Simulation summary

Within rev-vdW-DF2, SiClF surface species on an MoSi₂(112) slab (tetragonal, Si-terminated) (remark: this method missed its lab check) is found to have a formation energy (against HF(g), SiH4(g), HCl(g) and H2(g)) of -2.60 eV.

a substitutional fluorine impurity (F_O) in amorphous In-Ga-Zn-O of composition In:Ga:Zn = 2:1:2 (site: O, original coordination: 2 Ga (1.78, 1.91 Å) + 1 In (2.15 Å), Fermi level: CBM, reference states: ½F₂ and ½O₂) was studied in r2SCAN meta-GGA (remark: a learned potential made the glass; not checked against measurements; one site in one model), where its formation energy (charge +1) equals -1.34 eV.

CC(O)CHCO/Ru(101̄1) was studied in optB88-vdW//rev-vdW-DF2 (remark: the same calculation in rev-vdW-DF2 missed its lab check), where its formation energy (against CH4(g), H2O(g) and H2(g)) equals 4.09 eV.

the O-site N dopant in a-InGaZnO₄ (270 K/ps quench) (averaged across sites, E_F at the CBM, relative to half the N₂ and half the O₂ energies) was studied in DD-PBE0 (remark: a learned potential made the glass; not checked against measurements, and a related check on crystals missed), where its formation energy (charge +1) equals 6.01 eV and its formation energy (charge -1) equals 3.45 eV.

CH₃CH(CH₃)NCH* on Al/Ni-terminated NiAl(110) was studied in RPBE//rev-vdW-DF2 (remark: the same calculation in rev-vdW-DF2 missed its lab check), where its formation energy (against CH4(g), NH3(g) and H2(g)) equals 4.84 eV.

Within rev-vdW-DF2, adsorbed SiN on Si-terminated TaSi₂(101̄2) (remark: this method missed its lab check) is found to have a formation energy (against NH3(g), SiH4(g) and H2(g)) of -1.16 eV.

CCCC adsorbed on Ni/Si-terminated NiSi(111) was studied in r2SCAN+rVV10//rev-vdW-DF2 (remark: the same calculation in rev-vdW-DF2 missed its lab check), where its formation energy (against CH4(g) and H2(g)) equals 7.87 eV.

CCHCCHO/Mo(321) was studied in RPBE//rev-vdW-DF2 (remark: the same calculation in rev-vdW-DF2 missed its lab check), where its formation energy (against CH4(g), H2O(g) and H2(g)) equals 4.29 eV.

Within rev-vdW-DF2, atomic C on CO-precovered Ir(111) (3.9 CO/nm²) (A = 1.03 nm²) (remark: this method missed its lab check on clean surfaces) is found to have a formation energy (against CH4(g) and H2(g)) of 1.55 eV and a change in adsorption energy from the clean surface (positive if weaker) of 0.17 eV.

CH₂CH₂OH* on CO-precovered Rh(111), 9.9 CO nm⁻² (A = 1.01 nm²) was studied in r2SCAN+rVV10//rev-vdW-DF2 (remark: the same calculation in rev-vdW-DF2 missed its lab check on clean surfaces; the slab's lower magnetic state isn't used), where its formation energy (against CH4(g), H2O(g) and H2(g)) equals 1.61 eV and its change in adsorption energy from the clean surface (positive if weaker) equals 0.23 eV.

SiH₃SiH₂(ads) on C54-TiSi₂(111) (Si-term., 17.6 Ti/nm² preadsorbed) (A = 1.36 nm²) was studied in optB88-vdW//rev-vdW-DF2 (remark: the same calculation in rev-vdW-DF2 missed its lab check on clean surfaces; an adsorbate has partly split), where its formation energy (against SiH4(g) and H2(g)) equals -2.77 eV and its change in adsorption energy from the clean surface (positive if weaker) equals -2.29 eV.

CH₃CH₂CH₂C* on Al/Rh-terminated RhAl(110) was studied in optB88-vdW//rev-vdW-DF2 (remark: the same calculation in rev-vdW-DF2 missed its lab check), where its formation energy (against CH4(g) and H2(g)) equals 3.34 eV.